Computed values

At the r2SCAN ΔSCF on r2SCAN+rVV10 geometries level, a surface O atom (bonded to 2 Hf, and to Mo of the adsorbate; 0.5 Å above the adsorbate-free surface's top heavy atom) beside reacted MoF6 (split into F4Mo (on Hf and O) and 2 × F (on Hf)) on bare monoclinic HfO2(001) (coverage 0.95 per nm²) (remark: its lab check passed, but had no case like this; the surface is metastable, as it has a lower form; other products may be lower) shows an initial-state part of the O 1s shift (relative to the substrate's own line) of 1.96 eV.

According to r2SCAN ΔSCF on r2SCAN+rVV10 geometries, a surface O atom (bonded to H and 3 La, and to Zr of the adsorbate; donating an H bond to O; 0.1 Å below the adsorbate-free surface's top heavy atom) beside the adsorbed product of the step O-Zr(NMe2)3* + H2O → O-Zr(NMe2)2(OH)* + HNMe2 (earlier: Zr(NMe2)4 binds at O-H and loses NMe2 as HNMe2) on hydroxylated hexagonal La<sub>2</sub>O<sub>3</sub>(0001) surface at a coverage of 10.0 OH nm⁻² (θ = 0.83 nm⁻²) (remark: its lab check passed, but had no case like this; one of several forms of this termination; the surface is metastable, as it has a lower form; the substrate's O line converged slowly; the product may have lower forms) has an initial-state part of the O 1s shift (relative to the substrate's own line) of 0.90 eV.

At the PBEsol ΔSCF on HSE06 geometries level, an O atom (bonded to 2 Si at 1.62 to 1.63 Å with an angle of 139°; 3.2 Å from the defect's centre; 3.5 Å into the amorphous SiO2 from the other interface) at interstitial C (charge -1; spin moment 1 μB; 4.5 Å into the amorphous SiO2 from the interface) in a stack of SiO<sub>2</sub>/4H-SiC(11-20) interface (remark: atoms' shifts narrowly missed their lab check; one small model of the interface) shows an initial-state part of the O 1s shift (relative to the mean line inside the amorphous SiO2 without the defect) of -0.08 eV and a final-state (screening) part of the O 1s shift (relative to the mean line inside the amorphous SiO2 without the defect) of -0.15 eV.